Calculated properties

Formula; Symmetry; System; Functional; Result
(112̄0) hexagonal Nb₃CN₂ surface; #187; 7.5-Å-thick slab; PBE; "mean distance to the nearest neighbour 2.140 Å; distance between the film's outermost nuclei 5.804 Å; shortest distance between two atoms 2.031 Å"
tetragonal SnSi₃Ge₄; #121; -; PBEsol; volume 22.8 Å³ per atom